Computed values

compound & space group & case & theory & remark & result \\
\hline
diamond (C) & - & vacancy next to a Si substitutional, charge 0, spin 1, about D3d symmetry, nucleus: C with 4 C at 1.52 to 1.55 Å, 1.52 Å from the atom with the most spin, mean of 12 alike & PBEsol on HSE06 geometries & - & isotropic ¹³C hyperfine coupling constant -1.30 MHz; axial component b of the carbon-13 hyperfine tensor (A∥ = a + 2b) 0.98 MHz; atomic spin population (Voronoi partitioning) 0.013 electrons \\
zinc-blende SiC & - & substitutional Mn impurity at the Si site, 3C polytype, charge +1, spin 1, about Td symmetry, nucleus: C with 4 Si at 1.88 to 1.89 Å, 4.75 Å from the atom with the most spin, mean of 12 alike & r2SCAN on HSE06 geometries & may be spin-contaminated; in a test radical the isotropic part was over 25% off the all-electron value & isotropic ¹³C hyperfine coupling constant -0.20 MHz; axial component b of the carbon-13 hyperfine tensor (A∥ = a + 2b) -0.26 MHz \\
BN & F$\bar{4}$3m & substitutional C impurity at the N site next to a substitutional Be impurity at the B site, charge -1, spin 1/2, about C3v symmetry, nucleus: C with 3 B at 1.55 Å and 1 Be at 1.82 Å, part of the defect and with the most spin & PBEsol on HSE06 geometries & - & isotropic ¹³C hyperfine coupling constant 28.6 MHz; axial component b of the carbon-13 hyperfine tensor (A∥ = a + 2b) 55.4 MHz; atomic spin population (Voronoi partitioning) 0.499 electrons \\
α-Al2O3 & R-3c & C on O's site next to Ga on Al's site, charge +3, spin 1/2, about C1 symmetry, nucleus: C with 2 O at 1.40 to 1.42 Å, 1 Ga at 2.12 Å and 1 Al at 2.16 Å, part of the defect and with the most spin & HSE06 & - & isotropic ¹³C hyperfine coupling constant 95.2 MHz; axial component b of the carbon-13 hyperfine tensor (A∥ = a + 2b) 69.1 MHz; atomic spin population (Voronoi partitioning) 0.586 electrons; l = 0 projected spin population in the atom's PAW sphere 0.025 electrons; p contribution to the site's PAW-sphere spin magnetisation 0.347 electrons \\